Simulation summary

Task: estimate the r2SCAN+rVV10 result for hexagonal RbBa2PCl2 [No. 194].
Answer: rigidity modulus 14 GPa and Young's modulus E 37 GPa

Task: estimate the DFT (r2SCAN) result for hexagonal CrVN2 [No. 194].
Answer: rigidity modulus 232 GPa and Young's modulus E 552 GPa